At the r2SCAN+rVV10 level, Pb<sub>10</sub>Hf<sub>3</sub>Sn<sub>7</sub>O<sub>30</sub> in R3 shows a V/N of 13.6 Å3/atom.